DFT results

scheelite-type CrSrO4 / HSE / computed band gap E_g 3.85 eV [experiment: CrSrO4 (P21/c): band gap = 2.44 eV]
Be2B2O5 [P21], start: r²SCAN / GW (G0W0@r²SCAN) / computed band gap E_g 11.58 eV
Na2S3 [Pnma] / DD-r²SCANH / computed band gap E_g 2.81 eV
Al2GaSb3 [Cc] / r²SCAN+rVV10 / computed band gap E_g 1.25 eV